{"formula": "gas-phase reaction SiH3Br → SiH2Br + H", "xc": "a collision-limit estimate on PBE0-D3(BJ)", "remark": "not checked against measurements", "upper-bound log10 k(p→∞) at 200 °C, with k in s⁻¹": -22.5, "upper-bound log10 k(p→∞) at 300 °C, with k in s⁻¹": -15.6, "upper-bound log10 k(p→∞) at 400 °C, with k in s⁻¹": -10.7}
{"formula": "pristine NiSi(010) in the Pnma setting with b as the smallest lattice parameter", "case": "C atom (bonded to H and 2 C, and to Ni of the surface; one of 2 alike) of intact adsorbed aniline, coverage 0.89 per nm²", "xc": "r2SCAN+rVV10", "remark": "the thin slab distorts; the surface is metastable, as it has a lower form", "carbon–hydrogen bond length [angstrom]": 1.09, "length of the shortest carbon–carbon bond [angstrom]": 1.38, "longest C-C bond distance [angstrom]": 1.50, "C–Ni bond length to the surface [angstrom]": 2.21, "height h above the top non-H atom of the adsorbate-free slab [angstrom]": 2.0}
{"formula": "surface reaction Al(CH3)F2_ads → AlF2_ads + CH3_ads at the Al/Ir-terminated (110) surface of IrAl", "xc": "r2SCAN+rVV10//rev-vdW-DF2", "remark": "this method puts whole depositions too far uphill", "ΔEr (each adsorbed species calculated separately) [eV]": -0.12}
{"formula": "Ne + V system (two neutral atoms in free space)", "case": "lowest electronic state found, head-on collision, by centre-of-mass energy", "xc": "scalar-relativistic PBE0", "remark": "not checked against measurements", "closest-approach distance at 1 eV [angstrom]": 1.844, "closest-approach distance at 3 eV [angstrom]": 1.604, "closest-approach distance at 10 eV [angstrom]": 1.347, "closest-approach distance at 30 eV [angstrom]": 1.102, "closest-approach distance at 100 eV [angstrom]": 0.810, "closest-approach distance at 300 eV [angstrom]": 0.587}
{"formula": "an N vacancy in a stack of amorphous Al2O3 between TiN(001) electrodes", "case": "4.2 Å inside the electrode from interface 1, at a site bonded to 6 Ti, 8.6×10¹³ per cm²", "xc": "LAK", "remark": "one site in one model; only its sign was checked against measurements", "change in electron barrier height, ΔΦB,n (positive = higher EWF) [eV]": 0.02}
{"formula": "3C-SiC", "sg": "F-43m", "case": "interstitial Ti, with the pure elements as reservoirs", "xc": "HSE", "remark": "a lower state may be missing; a hybrid suits this metal reservoir poorly; not checked against measurements", "midgap formation energy [eV]": 5.46, "defect charge state q (EF at midgap) [e]": 3, "formation energy (charge +4, Fermi level at VBM) [eV]": 1.31, "formation energy (charge +3, Fermi level at VBM) [eV]": 2.12, "formation energy (charge +2, Fermi level at VBM) [eV]": 3.32, "formation energy (charge +1, Fermi level at VBM) [eV]": 4.98}
{"formula": "one Sn atom filling a monovacancy 4.6 Å beneath the Mo(100) surface", "xc": "rev-vdW-DF2", "remark": "this method missed its lab check on pure metals", "energy change on replacing one molybdenum atom with tin (source: solid α-tin, sink: solid molybdenum) [eV]": 1.05}
{"formula": "HI adsorbed on hydroxylated α-Al2O3(0001), with 15.3 bridging OH per nm²", "case": "coverage 0.73 per nm², intact", "xc": "HSE06-D3//r2SCAN+rVV10", "remark": "not checked against measurements; at best metastable, as a reacted form is lower in r2SCAN+rVV10", "adsorption energy, negative when adsorption is favourable [eV]": -0.51}
{"formula": "gas-phase dissociative ionization e⁻ + MoCp2Me2 → MoCpMe2 + Cp⁺ + 2 e⁻", "xc": "B2GP-PLYP-D3(BJ)//ωB97X-D3(BJ)", "remark": "not checked against measurements; a ground state's spin is unsure", "0 K thermochemical threshold energy [eV]": 12.40}
{"formula": "HfNiSi", "sg": "No. 62", "case": "r2SCAN structure, axes b < a < c", "xc": "r2SCAN + SOC + Boltzmann transport with a constant mean free path", "remark": "not checked against measurements", "transverse orbital magnetoresistance ratio averaged over three axes for field times mean free path of 100 T nm [%]": 4.8, "transverse orbital magnetoresistance ratio averaged over three axes for field times mean free path of 1000 T nm [%]": 140, "longitudinal orbital MR (three-axis average, field × mean free path = 100 T nm) [%]": 1.2, "longitudinal orbital MR (three-axis average, field × mean free path = 1000 T nm) [%]": 13}
{"formula": "O vacancy with 2 added H atoms near the amorphous Al2O3/amorphous InGaZn4O7 interface", "case": "0.2 Å into the amorphous InGaZn4O7 from interface 2", "xc": "HSE", "remark": "one site in one model; this method missed its lab check", "Fermi-contact term A_iso for In-115, atom of highest spin density, q = +1 [MHz]": 4951.7}
{"formula": "an O vacancy holding two H in amorphous In-Ga-Zn oxide (In:Ga:Zn = 1:1:4)", "case": "mean over sites", "xc": "DD-PBE0", "remark": "a learned potential made the glass; not checked against measurements", "vacancy-filling energy per H relative to H2 gas, with charge 0 empty and 0 filled and the Fermi energy at the conduction-band minimum (negative if favorable) [eV]": 0.03, "vacancy-filling energy per H relative to H2 gas, with charge +2 empty and 0 filled and the Fermi energy at the conduction-band minimum (negative if favorable) [eV]": -0.56}
{"formula": "Ru(0001): cyclo[C(CHCH2)CHCHCHCHCH]* → cyclo[C(CHCH)CHCHCHCHCH]* + H*", "xc": "r2SCAN+rVV10//rev-vdW-DF2", "remark": "not checked against measurements", "ΔEr (each adsorbed species calculated separately) [eV]": -0.26}
{"formula": "Ca-substituted wurtzite Zn0.67Mg0.33O (4.17% cation-site substitution)", "case": "stress-free, one quasi-random Zn30Mg16Ca2O48 cell, single domain", "xc": "r2SCAN+rVV10", "remark": "not checked against measurements", "elastic modulus C11 [GPa]": 201, "elastic modulus C12 [GPa]": 122, "elastic modulus C13 [GPa]": 109, "elastic modulus C33 [GPa]": 177, "elastic modulus C44 [GPa]": 42}
{"formula": "dipolar dissociation (DD) channel e⁻ + InF2I → F⁻ + [InFI]⁺ + e⁻ (gas phase)", "xc": "B2GP-PLYP-D3(BJ)//ωB97X-D3(BJ)", "remark": "not checked against measurements", "0 K thermochemical threshold energy [eV]": 9.01}
{"formula": "silicon", "case": "substitutional scandium dopant (Sc(Si)), charge 0, spin 1/2, about Cs symmetry, nucleus: Si with 4 Si at 2.32 to 2.36 Å, 2.32 Å from the atom with the most spin, mean of 2 alike", "xc": "r2SCAN on HSE06 geometries", "remark": "sensitive to the k-mesh; rough, as it's sensitive to the k-mesh; the isotropic part lacks core polarization", "isotropic part of the ²⁹Si hyperfine tensor [MHz]": 0.10, "silicon-29 dipolar hyperfine coupling constant (A∥ − A_iso)/2 [MHz]": -2.74}